Relaxed structures from a DFT study of MoF6 adsorbed on bare bixbyite In2O3(111)

They can include metastable forms and reference structures, such as a clean host or a free molecule. Learned potentials proposed many of the starting structures, and made any amorphous part.

A slab (F6In48MoO72), relaxed in r2SCAN+rVV10 with the first 40 atoms held:
127
Lattice="14.3236 0 0 -7.1618 12.4046 0 0 0 29" pbc="T T F"
O -0.072 6.263 5
O 1.769 9.211 5
O -1.705 9.331 5
O 3.417 6.011 5.369
O -3.668 6.436 5.37
O 0.243 12.359 5.369
O 10.505 0.03 5.508
O 8.788 2.981 5.468
O 1.933 3.287 5.507
O 5.347 3.3 5.468
O 7.343 6.12 5.468
O 9.039 9.083 5.508
In -0.003 8.268 5.784
In 6.966 1.944 5.857
In 9.152 5.06 5.857
In 5.36 5.396 5.857
In -1.804 5.543 5.966
In 3.259 8.071 5.965
In -1.462 11.191 5.966
In 10.611 2.016 6.104
In 3.6 2.203 6.105
In 1.517 5.307 6.093
In 7.268 8.181 6.105
In -3.327 8.433 6.094
In 1.802 11.065 6.093
In 0.326 2.225 6.333
In -5.4 11.005 6.333
In 5.066 11.575 6.333
O 1.904 0.682 6.372
O 12.775 1.308 6.37
O 6.798 10.41 6.373
O 5.116 0.781 6.595
O 11.085 4.04 6.595
O 5.277 7.579 6.595
O -0.346 4.232 6.854
O 3.665 9.989 6.854
O -3.326 10.585 6.854
O 1.596 7.308 7.069
O -1.633 7.364 7.07
O 0.03 10.133 7.069
O 7.209 2.209 7.945
O 5.459 5.041 7.945
O 8.812 5.159 7.953
O 10.527 1.808 8.244
O 3.468 2.389 8.223
O 7.501 8.206 8.231
O 1.92 4.876 8.371
O -3.913 8.291 8.366
O 1.97 11.649 8.352
O 0.294 1.972 8.478
O -5.604 11.136 8.48
O 5.292 11.684 8.464
In 5.609 7.103 8.733
In 2.057 0.83 8.789
In 5.346 1.291 8.751
In 10.532 3.974 8.763
In 6.852 10.22 8.801
In 12.577 1.332 8.885
In 0.001 4.139 8.98
In 7.156 4.14 8.962
In -3.576 10.33 8.97
In 3.565 10.346 8.965
In 1.741 6.946 9.138
In -2.046 7.439 9.122
In 0.312 10.447 9.136
In 8.69 1.15 9.16
In 3.785 4.284 9.171
In 8.979 6.97 9.188
O -0.306 6.282 9.49
O 1.912 9.021 9.544
O 5.199 9.021 9.51
O -1.583 9.531 9.466
O -1.921 3.355 9.608
O -3.262 12.376 9.565
O 6.804 0.066 9.693
O 10.861 5.864 9.714
O 3.803 6.44 9.68
O 5.501 3.119 9.974
O 8.845 3.236 9.962
O 7.1 6.076 9.979
O 1.661 0.951 10.838
O 7.048 10.583 10.914
O 12.699 0.838 10.988
O 0.339 4.047 11.108
O -3.855 10.105 11.092
O 3.632 10.736 11.055
O 8.976 0.715 11.274
O 3.228 4.216 11.328
O 9.213 7.497 11.334
O 0.338 10.293 11.49
In -0.315 6.078 11.636
O 1.542 7.002 11.605
O -1.92 7.598 11.557
In -1.762 9.672 11.605
In 5.359 9.47 11.691
In 7.045 0.074 11.843
In 10.724 6.069 11.847
In 3.681 6.218 11.816
In 2.124 9.201 11.755
In -3.813 12.257 11.833
In -1.526 2.994 11.861
In 0.093 0.063 12.029
In 10.895 0.243 11.99
In 1.807 2.756 11.988
In 8.622 9.486 11.975
In 8.903 2.909 12.065
In 5.166 3.206 12.081
In 7.345 6.316 12.085
O 3.877 8.175 12.29
O 10.872 2.361 12.378
O 5.528 5.275 12.449
O -1.894 11.588 12.439
O 6.956 2.145 12.463
O -1.918 5.016 12.455
O 8.962 4.993 12.473
O 6.934 8.319 12.54
O 3.653 1.839 12.576
O 0.06 1.99 12.921
O -5.491 11.373 12.902
O 5.103 11.14 13.285
F 2.579 10.309 13.562
F 10.356 0.136 14.035
Mo 4.219 10.915 14.859
F 4.039 9.079 14.993
F 5.796 10.366 15.677
F 11.947 0.008 15.783
F 2.75 11.005 15.982

A slab (F6In48MoO72), relaxed in r2SCAN+rVV10 with the first 40 atoms held:
127
Lattice="14.3236 0 0 -7.1618 12.4046 0 0 0 29" pbc="T T F"
O -0.072 6.263 5
O 1.769 9.211 5
O -1.705 9.331 5
O 3.417 6.011 5.369
O -3.668 6.436 5.37
O 0.243 12.359 5.369
O 10.505 0.03 5.508
O 8.788 2.981 5.468
O 1.933 3.287 5.507
O 5.347 3.3 5.468
O 7.343 6.12 5.468
O 9.039 9.083 5.508
In -0.003 8.268 5.784
In 6.966 1.944 5.857
In 9.152 5.06 5.857
In 5.36 5.396 5.857
In -1.804 5.543 5.966
In 3.259 8.071 5.965
In -1.462 11.191 5.966
In 10.611 2.016 6.104
In 3.6 2.203 6.105
In 1.517 5.307 6.093
In 7.268 8.181 6.105
In -3.327 8.433 6.094
In 1.802 11.065 6.093
In 0.326 2.225 6.333
In -5.4 11.005 6.333
In 5.066 11.575 6.333
O 1.904 0.682 6.372
O 12.775 1.308 6.37
O 6.798 10.41 6.373
O 5.116 0.781 6.595
O 11.085 4.04 6.595
O 5.277 7.579 6.595
O -0.346 4.232 6.854
O 3.665 9.989 6.854
O -3.326 10.585 6.854
O 1.596 7.308 7.069
O -1.633 7.364 7.07
O 0.03 10.133 7.069
O 7.204 2.2 7.949
O 5.444 5.043 7.947
O 8.81 5.157 7.952
O 10.524 1.805 8.248
O 3.462 2.389 8.226
O 7.5 8.198 8.229
O 1.917 4.877 8.375
O -3.908 8.291 8.369
O 1.972 11.653 8.362
O 0.286 1.968 8.48
O -5.594 11.134 8.47
O 5.297 11.681 8.464
In 5.606 7.1 8.733
In 2.047 0.826 8.8
In 5.34 1.292 8.753
In 10.532 3.969 8.765
In 6.861 10.213 8.793
In 12.57 1.325 8.916
In -0.007 4.13 8.981
In 7.147 4.139 8.95
In -3.573 10.331 8.972
In 3.578 10.363 8.967
In 1.734 6.94 9.134
In -2.047 7.438 9.124
In 0.309 10.458 9.125
In 8.693 1.152 9.177
In 3.776 4.285 9.183
In 8.98 6.968 9.189
O -0.311 6.278 9.486
O 1.906 9.029 9.525
O 5.189 9.013 9.509
O -1.567 9.533 9.48
O -1.926 3.352 9.615
O -3.262 12.377 9.57
O 6.803 0.06 9.702
O 10.859 5.859 9.715
O 3.799 6.453 9.7
O 5.494 3.124 9.977
O 8.828 3.236 9.953
O 7.097 6.07 9.974
O 1.635 0.924 10.846
O 7.087 10.554 10.873
O 12.666 0.83 11.015
O 0.329 4.042 11.107
O -3.844 10.095 11.09
O 3.65 10.733 11.074
O 8.961 0.709 11.307
O 3.21 4.226 11.339
O 9.219 7.493 11.33
In -0.319 6.064 11.63
O 1.539 7.005 11.579
O -1.914 7.591 11.559
In -1.762 9.664 11.616
O 0.363 10.288 11.56
In 2.134 9.212 11.688
In 5.372 9.457 11.68
In 7.025 0.089 11.85
In 10.721 6.06 11.849
In 3.659 6.246 11.832
In -3.829 12.246 11.834
In -1.542 2.975 11.888
In 1.791 2.739 11.98
In 8.624 9.476 11.969
In 0.056 0.026 12.074
In 10.877 0.262 12.079
In 8.859 2.933 12.053
In 5.136 3.221 12.081
In 7.335 6.31 12.079
O 10.816 2.403 12.335
O 3.828 8.227 12.376
O -1.895 11.581 12.44
O 6.926 2.161 12.47
O -1.923 5.01 12.461
O 8.945 5.004 12.482
O 5.5 5.297 12.452
O 6.926 8.297 12.523
O 3.644 1.832 12.564
O 0.06 1.986 12.922
O -5.48 11.353 12.906
O 5.594 11.075 13.21
F 3.034 11.272 13.581
F 11.712 0.64 14.107
Mo 4.855 11.19 14.866
F 3.964 9.566 14.97
F 6.155 10.033 15.521
F 5.972 12.297 15.832
F 3.541 11.765 16.037

A slab (F6In48MoO72), relaxed in r2SCAN+rVV10 with the first 40 atoms held:
127
Lattice="14.3236 0 0 -7.1618 12.4046 0 0 0 29" pbc="T T F"
O -0.072 6.263 5
O 1.769 9.211 5
O -1.705 9.331 5
O 3.417 6.011 5.369
O -3.668 6.436 5.37
O 0.243 12.359 5.369
O 10.505 0.03 5.508
O 8.788 2.981 5.468
O 1.933 3.287 5.507
O 5.347 3.3 5.468
O 7.343 6.12 5.468
O 9.039 9.083 5.508
In -0.003 8.268 5.784
In 6.966 1.944 5.857
In 9.152 5.06 5.857
In 5.36 5.396 5.857
In -1.804 5.543 5.966
In 3.259 8.071 5.965
In -1.462 11.191 5.966
In 10.611 2.016 6.104
In 3.6 2.203 6.105
In 1.517 5.307 6.093
In 7.268 8.181 6.105
In -3.327 8.433 6.094
In 1.802 11.065 6.093
In 0.326 2.225 6.333
In -5.4 11.005 6.333
In 5.066 11.575 6.333
O 1.904 0.682 6.372
O 12.775 1.308 6.37
O 6.798 10.41 6.373
O 5.116 0.781 6.595
O 11.085 4.04 6.595
O 5.277 7.579 6.595
O -0.346 4.232 6.854
O 3.665 9.989 6.854
O -3.326 10.585 6.854
O 1.596 7.308 7.069
O -1.633 7.364 7.07
O 0.03 10.133 7.069
O 7.219 2.206 7.948
O 8.795 5.146 7.948
O 5.45 5.051 7.954
O 10.512 1.812 8.225
O 3.47 2.385 8.234
O 7.491 8.206 8.239
O 1.945 4.864 8.353
O -3.916 8.301 8.377
O 1.973 11.636 8.373
O 0.313 1.979 8.47
O -5.593 11.135 8.473
O 5.295 11.674 8.472
In 5.362 1.302 8.737
In 2.046 0.822 8.798
In 12.571 1.368 8.79
In 10.526 3.991 8.757
In 5.607 7.13 8.757
In 6.865 10.218 8.85
In 0.007 4.139 8.963
In 7.157 4.134 8.97
In -3.578 10.322 8.991
In 3.574 10.336 8.979
In 1.742 6.911 9.114
In -2.048 7.443 9.141
In 0.281 10.45 9.133
In 8.714 1.141 9.181
In 3.795 4.288 9.186
In 8.978 6.956 9.18
O -0.291 6.264 9.446
O 1.874 8.999 9.485
O -1.603 9.569 9.533
O -3.248 12.383 9.539
O -1.926 3.395 9.558
O 5.204 9.048 9.606
O 6.832 0.079 9.698
O 10.835 5.862 9.711
O 3.806 6.468 9.711
O 5.508 3.114 9.984
O 8.861 3.204 9.975
O 7.085 6.061 9.98
O 12.673 0.966 10.838
O 1.644 0.857 10.882
O 7.198 10.56 10.93
O 0.355 4.023 11.073
O 3.489 10.681 11.103
O -3.9 10.176 11.166
O 9.041 0.69 11.343
O 3.237 4.231 11.343
O 9.193 7.461 11.298
O -1.918 7.544 11.411
In -0.335 6.041 11.587
O 1.542 6.955 11.565
In 2.071 9.098 11.625
O 0.346 10.261 11.585
In -1.787 9.633 11.735
In -3.738 12.317 11.727
In 7.069 0.088 11.831
In -1.543 2.975 11.825
In 3.699 6.258 11.842
In 10.73 6.082 11.885
In 5.347 9.6 11.862
In 14.246 0.049 12.037
In 11.034 0.195 11.984
In 1.794 2.733 11.966
In 8.642 9.389 11.978
In 8.955 2.879 12.082
In 5.176 3.223 12.087
In 7.354 6.304 12.079
O -1.916 4.963 12.411
O 8.959 4.958 12.449
O 3.801 8.242 12.445
O -1.876 11.65 12.381
O 6.974 2.157 12.466
O 5.521 5.296 12.481
O 3.65 1.85 12.565
O 10.896 2.251 12.573
O 6.903 8.305 12.552
O 0.055 1.984 12.899
O 5.406 11.472 12.921
F -5.484 11.457 12.978
F -2.111 9.064 13.801
F -3.506 6.864 14.043
F -4.73 9.067 13.997
Mo -3.425 8.366 15.245
F -3.241 10.045 15.94
F -1.907 7.675 15.994
O 9.782 7.765 16.317
